Calculated properties

PBE+U run on BiCo7O12 (Im-3) finished: formation energy = -1.28 eV/atom
vdW-DF-C09 run on Sb2RuFeO6 (R3) (remark: doubtful: it includes the strain energy of another functional's geometry) finished: formation energy = -1.30 eV/atom
DFT (LDA) run on Ge4S5TeSe2 (Cm) (remark: doubtful: it includes the strain energy of another functional's geometry) finished: formation energy = -0.22 eV/atom
PBE+D3(BJ) run on SnSSe (P21/m) finished: formation energy = -0.44 eV/atom
rev-vdW-DF2 run on Ga2InB3Sb6 (P3m1) finished: formation energy = 0.31 eV/atom
PBEsol+D3(BJ) run on Cd2AsBr (P3m1) (remark: doubtful: it includes the strain energy of another functional's geometry) finished: formation energy = -0.21 eV/atom
DFT (LDA) run on InB7N7P (Imm2) finished: formation energy = -0.13 eV/atom
DFT (LDA) run on GeVCSn (P3m1) (remark: doubtful) finished: formation energy = 0.73 eV/atom
DFT-PBE run on HfW2CrN2 (P4mm) (remark: doubtful: it includes the strain energy of another functional's geometry) finished: formation energy = -0.56 eV/atom
DFT-PBEsol run on Na3PS2Se2 (P21) finished: formation energy = -0.82 eV/atom
DFT-PBEsol run on V2Nb3CN4 (Immm) finished: formation energy = -1.05 eV/atom
TPSS run on Hf2NbMoSi4 (Pmmm) (remark: doubtful: it includes the strain energy of another functional's geometry) finished: formation energy = -0.32 eV/atom
DFT-PBE run on NbV2WSi8 (Pmmm) finished: formation energy = -0.41 eV/atom
PBE+D3(BJ) run on LiCuBr2 (P-4m2) finished: formation energy = -1.00 eV/atom
DFT (LDA) run on ZrMo3N4 (C2/m) (remark: doubtful: it includes the strain energy of another functional's geometry) finished: formation energy = -0.96 eV/atom
SevenNet-0 (machine-learned potential) run on BaZr3O6 (P4/mmm) finished: formation energy = -2.76 eV/atom